Simulation summary

WCoB in Pnma, (001)-oriented surface, 6.6 Å slab | SevenNet-0 (machine-learned potential) | surface energy σ: 3.87 J m-2
fcc titanium, (111)-oriented surface, 4.7 Å slab | vdW-DF-cx (remark: doubtful: it includes the strain energy of another functional's geometry) | surface energy σ: 2.03 J m-2; vs experiment: Ti (phase not stated): mean surface energy 1.69 J/m² (at melting point)